compound, system, theory, remark, result
"InGaZnO₄ (amorphous, low density, 5.24 g/cm³)", "O atom (bonded to 2 Ga and 1 Zn; 2.87 Å from the defect) at an O vacancy holding one H (charge -1; as H on metal; the missing O was bonded to 1 Ga and 2 Zn; nearest metals Zn at 1.3 Å, Zn at 1.6 Å, Ga at 1.7 Å, In at 3.1 Å and Zn at 3.5 Å)", HSE06 on r2SCAN geometries, "such values missed their lab check; a learned potential made the glass; metals trap two of the electrons, and in HSE06 such forms are almost never as stable as charge +1", C_Q (e²qQ/h) of ¹⁷O 5.31 MHz
amorphous-phase In₂O₃, "O atom (bonded to 4 In at 2.15 to 2.37 Å), quenched structure 4, no defects", r2SCAN with semicore states, such values missed their lab check; a learned potential made the glass, C_Q (e²qQ/h) of ¹⁷O -1.62 MHz
amorphous In-Ga-Zn oxide (In:Ga:Zn = 3:1:2), "O atom (bonded to 4 In; 3.14 Å from the defect) at an O vacancy (charge 0; the missing O was bonded to 2 In, 1 Ga and 1 Zn; nearest metals In at 1.5 Å, In at 1.7 Å, Ga at 2.3 Å, Zn at 2.9 Å and Ga at 3.4 Å)", HSE06 on r2SCAN geometries, such values missed their lab check; a learned potential made the glass; includes a lasting rearrangement of the glass, C_Q (e²qQ/h) of ¹⁷O 1.97 MHz
amorphous Ga-Zn mixed oxide with a molar Ga-to-Zn ratio of 1:1, "O atom (bonded to 2 Ga; to 2 Ga and 1 Zn without the defect; 1.69 Å from the defect) at interstitial H (charge -1; as a hydroxyl; nearest metals Zn at 2.3 Å, Ga at 2.3 Å, Ga at 2.5 Å, Ga at 3.2 Å and Zn at 3.3 Å)", r2SCAN meta-GGA, "such values missed their lab check; a learned potential made the glass; it may ionize in a larger cell; metals trap two of the electrons, and in HSE06 such forms are almost never as stable as charge +1; includes a lasting rearrangement of the glass; the sign means little, as η is near 1", C_Q (e²qQ/h) of ¹⁷O -3.95 MHz; asymmetry parameter η of the electric field gradient tensor 0.91
amorphous InGaZnO_x (In/Ga/Zn molar ratio 5/1/6), "O atom (bonded to 1 In, 1 Ga and 1 Zn at 1.80 to 2.11 Å), quenched structure 4, no defects", LAK on r2SCAN geometries, such values missed their lab check; a learned potential made the glass, C_Q (e²qQ/h) of ¹⁷O 3.87 MHz
amorphous Ga-Zn mixed oxide with a molar Ga-to-Zn ratio of 5:1, "O atom (bonded to 3 Ga; 3.59 Å from the defect) at an O vacancy holding one H (charge +1; as H on metal; the missing O was bonded to 3 Ga; nearest metals Ga at 1.8 Å, Ga at 2.0 Å, Ga at 2.0 Å, Zn at 3.2 Å and Ga at 3.4 Å)", HSE06 on r2SCAN geometries, such values missed their lab check; a learned potential made the glass; includes a lasting rearrangement of the glass, C_Q (e²qQ/h) of ¹⁷O -3.92 MHz
amorphous InGaZnO_x (In/Ga/Zn molar ratio 1/3/6), "O atom (bonded to 2 In and 1 Zn; to 1 In, 1 Ga and 2 Zn without the defect; 2.03 Å from the defect) at an O vacancy (charge +2; the missing O was bonded to 2 In, 1 Ga and 1 Zn; nearest metals In at 2.0 Å, Zn at 2.2 Å, Ga at 2.3 Å, In at 2.7 Å and Zn at 3.3 Å)", LAK on r2SCAN geometries, such values missed their lab check; a learned potential made the glass; includes a lasting rearrangement of the glass, C_Q (e²qQ/h) of ¹⁷O 4.88 MHz
amorphous InGaZnO_x (In/Ga/Zn molar ratio 1/3/2), "O atom (bonded to 2 In and 1 Ga; to 2 In, 1 Ga and 1 Zn without the defect; 3.05 Å from the defect) at interstitial H (charge +1; as a hydroxyl; nearest metals Ga at 2.5 Å, Ga at 2.6 Å, In at 2.9 Å, In at 3.3 Å and Zn at 3.5 Å)", r2SCAN meta-GGA, such values missed their lab check; a learned potential made the glass, C_Q (e²qQ/h) of ¹⁷O 5.06 MHz; asymmetry parameter η of the electric field gradient tensor 0.15